DFT results

Crystal; System; Functional; ΔEf [eV]
hexagonal close-packed Zr; neutral zirconium interstitial, 36-atom cell, from the pure elements; MEAM (force field); 5.63